DFT results

## Cd2HgZn2S5 (space group R3m)
DD-r2SCANH results
calculated band gap: 2.07 eV

## Heusler ScCo2Sn, (001) in-plane biaxial strain of -1.5%
LDA (VWN) results
calculated band gap: 0.00 eV